DFT results

At the HSE level, nitrogen in an interstitial position in baddeleyite (zirconium oxide) (defect charge -2, electron spin 1/2, point symmetry ~C1) (remark: this charge is never the stable one) shows a sum of N atomic spin populations of 0.75 electrons, a sum of O atomic spin populations of 0.27 electrons and a sum of Zr atomic spin populations of -0.02 electrons. According to ωB97M-V//ωB97X-D3(BJ), the gas-phase dissociative ionization e⁻ + TiCp(NMe2) → TiCp⁺ + NMe2 + 2 e⁻ (remark: not checked against measurements) has a thermochemical threshold Eth(0 K) of 9.08 eV. At the HISS level, a nickel atom occupying an aluminum lattice site in AlN (aluminum nitride) (μ_tot(q = 0) = 3 μB, μ_tot(q = -1) = 2 μB) (remark: such barriers missed their lab check, and real ones can be far lower) shows a hole capture barrier Eb (classical, CCD, initial charge state q = -1) of 1.02 eV and a Marcus barrier for hole capture in charge state -1 of 0.85 eV. At the optB88-vdW//rev-vdW-DF2 level, the reaction CHCHCHCCCHO* + O* → CCHCHCCCHO* + OH* on the Rh(211) surface (remark: the same calculation in rev-vdW-DF2 missed its lab check) shows an energy barrier measured from the isolated adsorbed reactants of 1.24 eV. According to HSE, silicon-doped Hf0.5Zr0.5O2, monoclinic P21/c polymorph, 3.12% cation-site doping (stress-free, Zr16Hf15SiO64 SQS supercell, one configuration) (remark: not checked against measurements) has a calculated band-gap energy (counting any defect levels) of 5.47 eV. According to transition-state theory on optB88-vdW//r2SCAN+rVV10, tetrakis(dimethylamido)titanium adsorbed on a full inhibitor layer of bis(dimethylamino)dimethylsilane (bound by SiMe2(NMe2)2 + H* → SiC4H12N* + C2H7N; 2.0 per nm²) on amorphous TiO2 with 4.1 OH/nm² (at a gas pressure of 10 Pa, in a 1.46 nm² simulation cell) (remark: not checked against measurements; one patch of a glass that a learned potential made; with estimated vibrations) has a log10(θ) at adsorption-desorption equilibrium for the intact molecule, 250 °C, reactions ignored of -4.6. At the HSE06 ΔSCF on r2SCAN+rVV10 geometries level, a surface F atom (bonded to Si; 0.5 Å below the adsorbate-free surface's top heavy atom) beside intact adsorbed MoO2Cl2 on Si(100)-(2×1), with one F on each dimer atom (coverage 0.85 per nm²) (remark: its lab check passed, but had no case like this; a bond of the surface opens) shows an EB(F 1s) (adsorbate-free surface E_vac = 0, calibrated to one experimental line) of 692.14 eV. According to ωB97X-D3(BJ), gaseous GeH2F2⁺ (doublet, cation of: difluorogermane) has a θ_H-Ge-H of 100 deg. According to rev-vdW-DF2, AlMe3 adsorbed on TiN(111), with a full layer of O in the places of the next N, and H on one O in three (molecular adsorption, coverage 1.08 nm⁻²) (remark: not checked against measurements; an idealized termination; counts from the monomer, though the vapour can be largely dimers) has an E_ads (negative for stable adsorption) of -1.46 eV. According to HSE06 on r2SCAN geometries, bulk ZnO (P63mc) in which bromine occupies 2.78% of the oxygen positions (impurity density 1.2×10²¹ cm⁻³) (neutral dopants in a periodic supercell, undoped r2SCAN lattice parameters, without SOC) (remark: not checked against measurements) has an EF − E_CBM of the pure host at equal electron concentration with a homogeneous compensating background charge of 1.214 eV. At the r2SCAN+rVV10 level, the reaction Si-N + H2O → Si-OH + H-N of one molecule with one Si-N bond in amorphous SiOCN containing 11 atomic percent hydrogen (modeled as Si40O40N18C10H14) (avg. over 3 typical bond sites) (remark: this method missed its lab check on reaction energies; the glass is a bond-switching model; at some sites the attacked bond doesn't fully break; at some sites it includes a lasting rearrangement of the glass) shows an energy of the product minus that of the free molecule plus the empty glass of 0.72 eV. At the RPBE level, Cl on Ni's site in Ni2Si in Pnma (the 4c Ni site whose nearest neighbor is Si at 2.32 Å) (remark: not checked against measurements) shows a relative formation energy of Cl (most stable site = 0) under extreme Ni-rich conditions, at which a native defect forms at no energy cost of 2.40 eV, a relative formation energy of Cl (most stable site = 0) under extreme Si-rich conditions, at which a native defect forms at no energy cost of 0.00 eV and a formation energy above that of the most favorable Cl site, for chemical potentials at the middle of their allowed range of 0.87 eV. At the r²SCAN level, Si at the Σ11 (113)[1-10] symmetric tilt grain boundary in fcc Cu (substituting on the most compressed Cu site, one solute atom per 0.85 nm²) (remark: this method missed its lab check) shows a solute segregation energy, referenced to a substitutional site in bulk Cu (negative values favour segregation) of 0.00 eV. At the r²SCAN level, an O atom (bonded to 1 In, 1 Ga and 1 Zn; 2.59 Å from the defect) at interstitial H (charge -1; as H on metal; nearest metals In at 1.7 Å, In at 2.1 Å, Zn at 2.5 Å, In at 3.2 Å and In at 3.4 Å) in amorphous In-Ga-Zn-O (In:Ga:Zn = 2:1:1) (remark: such values missed their lab check; a learned potential made the glass; usually not the lowest form at this charge; includes a lasting rearrangement of the glass) shows a ¹⁷O quadrupolar coupling constant C_Q of 3.45 MHz and an asymmetry parameter of the nuclear quadrupole interaction of 0.14. At the ωB97M-V//ωB97X-D3(BJ) level, the gas-phase dissociation WOCl4(PMe3)⁻ → WCl4(PMe3)⁻ + O (remark: not checked against measurements) shows a ΔE_diss(0 K) of 6.55 eV. According to r2SCAN-D4//ωB97X-D3(BJ), gaseous BHEt (name: ethylhydridoboron) (remark: not checked against measurements; a ground state's spin is unsure) has an EA_adiab of -0.02 eV and a first VDE of the corresponding monoanion of 0.22 eV. According to transition-state theory on optB88-vdW//r2SCAN+rVV10 (no better than guessing on published processes), the initial uptake of MoOCl4 with no inhibitor on clean TiN(100) vs. a-Al2O3 with 7.2 OH/nm² (precursor gas at 10 Pa) (remark: r2SCAN+rVV10 missed its lab check on sticking probabilities; first steps on ideal surfaces, not a film's selectivity; one patch of a glass that a learned potential made; the slab has a lower form; this approach missed its lab check on selectivity; uptake on TiN(100) may be too high) has a base-10 logarithm of the TiN(100)-to-Al2O3 uptake rate ratio at 250 °C of 0.0, a base-10 logarithm of the TiN(100)-to-Al2O3 uptake rate ratio at 400 °C of 0.0 and a base-10 logarithm of the TiN(100)-to-Al2O3 uptake rate ratio at 550 °C of 0.0. According to HSE, a sodium atom occupying a boron lattice site in c-boron phosphide (remark: not converged with the cell's size) has a (0/+) defect level above the top of the valence band of 0.55 eV, a donor ionization energy (0/+) of 1.42 eV, an acceptor ionization energy (−/0) of 1.34 eV and a (−/0) defect level below the bottom of the conduction band of 0.62 eV. According to scalar-relativistic LDA, an isolated pair of neutral H and Re atoms (lowest electronic state found, classical scattering by the repulsive part of the potential, by centre-of-mass energy) (remark: not checked against measurements) has a MTCS at 100 eV of 1.18 Å², a MTCS at 300 eV of 0.586 Å², a MTCS at 1000 eV of 0.227 Å² and a MTCS at 3000 eV of 0.0841 Å². At the transition-state theory on rev-vdW-DF2//r2SCAN+rVV10 level, MoCl5 adsorbed on a full inhibitor layer of 3-hexyne (bound by hexyne → C6H9* + ½ H2; 3.4 per nm²), less one molecule per cell, on clean (0001) facet of Co (at a gas pressure of 10 Pa, in a 1.47 nm² simulation cell) (remark: not checked against measurements; with estimated vibrations) shows a log10(θ) at adsorption-desorption equilibrium for the intact molecule, 400 °C, reactions ignored of 0.0. At the r2SCAN+rVV10 level, a freestanding (100)-oriented HfO2 thin film 6 cation layers thick, cut from the ferroelectric orthorhombic Pca2_1 phase (polar c axis, coverage of 1 NH3 per 25 Å² on each face) (remark: not checked against measurements; sensitive to the arrangement of H) shows a mean d(cation–OH) for OH bonded to 2 cations on the face with higher E_vac of 2.14 Å and an average partial charge (Bader) on OH attached to 2 cations on the face where the vacuum level is higher of -0.70 e. At the DD-RSH-CAM level, a nickel atom occupying a gallium lattice site in monoclinic gallia (4i site, CN = 6 (O), mean d = 2.00 Å) shows a Ni–O nearest-neighbour bond length for charge +1 of 1.90 Å, an off-centre displacement of the Ni atom at charge +1 of 0.10 Å, a Ni–O nearest-neighbour bond length for charge 0 of 1.93 Å, an off-centre displacement of the Ni atom at charge 0 of 0.02 Å, a Ni–O nearest-neighbour bond length for charge -1 of 2.02 Å and an off-centre displacement of the Ni atom at charge -1 of 0.04 Å. According to PBEsol ΔSCF on r2SCAN+rVV10 geometries, an O atom (bonded to O and Al of the surface) of reacted atomic O (turned into HO2 (with OH from the slab, on Al)) on amorphous Al2O3 with 7.2 OH groups/nm² (0.90 nm⁻² coverage) (remark: not checked against measurements; one small patch, and a learned potential made the glass; the surface is metastable, as it has a lower form; other products may be lower; less sure, as electrons probably drifted into a level that the hole pulls down) has an O 1s BE shift from O with 2 bonded H neighbors in H2O vapor of -2.50 eV. According to r2SCAN+rVV10, boron-doped Hf0.5Zr0.5O2 in the polar Pca2_1 phase, B on 12.5% of cation sites with compensating V_O on 3.12% of O sites (zero stress, single Hf14Zr14B4O62 SQS, single domain, axis 1 ∥ long axis, axis 3 ∥ P (fluorite reference)) (remark: not checked against measurements) has a 33 component of the piezoelectric strain tensor d of -1.7 pm/V, a 31 component of the piezoelectric strain tensor d of -2.9 pm/V, a 32 component of the piezoelectric strain tensor d of -0.8 pm/V, a 15 component of the piezoelectric strain tensor d of -2.7 pm/V, a 24 component of the piezoelectric strain tensor d of 5.2 pm/V and a d33,f piezo coefficient of a clamped thin film (c-axis direction) of -2.81 pm/V. According to rev-vdW-DF2, a parallel SnSe2-on-ZrSe2 heterobilayer sliding from the AbC AbC to the AbC BcA configuration (site letters run upward, cations lowercase and anions uppercase, layers constrained to equal in-plane lattice constants) (remark: not checked against measurements; sensitive to the choice of valence shells) has an interlayer binding energy (in AbC AbC stacking) of 19.47 meV/Å², a sliding barrier (out of AbC AbC stacking) of 29.54 meV per unit cell, a sliding barrier per area (out of AbC AbC stacking) of 2.358 meV/Å², a sliding barrier (out of AbC BcA stacking) of 5.65 meV per unit cell and a peak interlayer shear stress (out of AbC AbC stacking) of 435 MPa. At the B2GP-PLYP-D3(BJ)//ωB97X-D3(BJ) level, F⁻ formation from gaseous IF2 by electron-induced ion-pair dissociation, leaving IF⁺ (remark: not checked against measurements) shows a thermochemical threshold Eth(0 K) of 9.08 eV. According to PBEsol on r2SCAN+rVV10 geometries, Ru(0001)-(2×2) with 0.25 ML of O in hcp sites has a WF of 5.30 eV. At the HSE06 on r2SCAN geometries level, an O atom (bonded to 2 Ga and 1 Zn; 2.73 Å from the defect) at an O vacancy (charge 0; the missing O was bonded to 2 Ga and 1 Zn; nearest metals Ga at 1.3 Å, Ga at 1.3 Å, Zn at 3.0 Å, Zn at 3.0 Å and Zn at 3.5 Å) in amorphous In-Ga-Zn-O (In:Ga:Zn = 1:3:6) (remark: such values missed their lab check; a learned potential made the glass; includes a lasting rearrangement of the glass) shows a ¹⁷O quadrupolar coupling constant C_Q of 5.83 MHz. At the transition-state theory on ωB97M(2)//PBE0-D3(BJ) level, the gas-phase reaction As(iPr)3 → AsH(iPr)2 + propene (remark: not checked against measurements) shows a common logarithm of the unimolecular rate coefficient in the high-pressure limit (s⁻¹), 200 °C of -16.8, a common logarithm of the unimolecular rate coefficient in the high-pressure limit (s⁻¹), 300 °C of -11.5 and a common logarithm of the unimolecular rate coefficient in the high-pressure limit (s⁻¹), 400 °C of -7.7. According to ωB97X-D3(BJ), gaseous InHMeCl (name: chlorohydrido(methyl)indium) has a zero-point vibrational energy (ZPVE) of 1.170 eV, a minimum harmonic frequency ω_min of 29 1/cm and a highest normal-mode frequency (harmonic) of 3177 1/cm. According to ωB97M-V//ωB97X-D3(BJ), the gas-phase dissociation triaz⁺ → (CH3)2CHNNN + iPr⁺ (parent molecule: the neutral radical of the 1,3-diisopropyltriazenido ligand) (remark: not checked against measurements) has a ΔE_diss(0 K) of 1.35 eV. At the LDA level, anatase TiO2 with 2 V for Ti and 2 N for O in 8 formula units (lowest arrangement found, stress-free, space group P21, the ideal anatase cell's axes a ≤ b, single domain at 0 K and fixed strain) (remark: the same calculation in r2SCAN+rVV10 missed its lab check; the cell is polar, so this may be a frozen ferroelectric's response) shows a relative permittivity εr in the b direction from the D–E chord between ±1 MV/cm of 43.0, a b-axis induced polarization at E = 1 MV/cm (stiffer bias polarity) of 3.69 μC/cm², a dielectric energy density at 1 MV/cm applied in the less easily polarised sense of the b axis of 1.83 J/cm³, an induced polarization along b at 1 MV/cm for the field polarity with the larger response of 3.76 μC/cm² and a stored energy density at 1 MV/cm along the b axis for the softer field polarity of 1.88 J/cm³.